Simulation summary

Compound; Space group; Theory; Result
PtMoTe₄; #187; rMS-RPBEl; density of states within about 0.2 eV of the Fermi level 0.449 states/eV per atom
LaPd4Al3; R-3m; HSE06; energy of formation -1.03 eV/atom